Computed values

gallium monoarsenide (GaAs), Ga on the As site neighboring the As vacancy, charge 0, spin 1/2, about C1 symmetry, nucleus: As with 4 Ga at 2.40 to 2.51 Å, 3.8 Å from the atom with the most spin / r2SCAN on HSE06 geometries / eQV_zz/h at the ⁷⁵As nucleus -33.6 MHz / atomic spin population (Voronoi partitioning) 0.057 electrons